First-principles data

formula  symmetry  functional  V/N [A^3/atom]
Mg3Zn3Ga8  Immm  DFT (r2SCAN)  17.4
triclinic Ta7Nb8C16Po  P-1, no. 2  DFT (r2SCAN)  11.5
hexagonal Na2SnSi3O9  P6_3/m, no. 176  hybrid DFT (HSE06)  12.7
C15 CaPt2  Fd-3m, no. 227  DFT (r2SCAN)  18.6
monoclinic Hf4Mn2In5  P2/m, no. 10  DFT (r2SCAN)  20.6
antifluorite dimagnesium germanide  -  r2SCAN+rVV10  21.4
tetragonal Pd7AgAs2  I4/mmm, no. 139  DFT (r2SCAN)  16.2
monoclinic Y6Te5Se  C2/m, no. 12  DFT (r2SCAN)  28.6
cubic ordered In0.75Al0.25P  P-43m, no. 215  r2SCAN+rVV10  24.1
trigonal RbK2SmV2O8  P-3m1, no. 164  DFT (r2SCAN)  17.1
tetragonal AgHg2AlSe4  I-42m, no. 121  DFT (r2SCAN)  27.0
monoclinic GaAl2P3  Cc, no. 9  r2SCAN+rVV10  20.3